Compound, Space group, Functional, Crystallographic density Dx [g/cm³], ΔE vs. competing phases [meV per atom], Atomisation energy per atom [eV/atom], Density of states at the Fermi level [per eV per atom]
Ca2N, P63/mmc, r2SCAN+rVV10, 2.17, 14, 3.99, 0.26
Th₂SiN₂, I4/mmm, DFT-r2SCAN, 8.20, 174, 6.53, 0.31